DFT results

Task: estimate the r²SCAN result for Sr2In in I4/mmm.
Answer: total magnetic moment per atom 0.00 Bohr magnetons per atom

In the lab, KBO2 (R-3c) shows a density of 2.3 g/cm³ (298 K).
Q: What does r²SCAN give for KBO2 in R-3c?
A: The ρ is 2.40 g/cc, the E$_{hull}$ (compound itself excluded from the hull) is -49 meV atom⁻¹ and the cohesive energy is 5.65 eV/atom.

Q: What does r2SCAN+rVV10 give for monoclinic Ir$_{3}$Te$_{4}$ (iridium telluride) in C2/m?
A: The total magnetic moment per atom is 0.00 Bohr magnetons per atom.

Q: What does r²SCAN give for the (101) surface plane of orthorhombic Ho$_{3}$TaO$_{7}$ (holmium tantalum oxide) in C222$_{1}$?
A: The surface energy γ is 0.96 J/m2.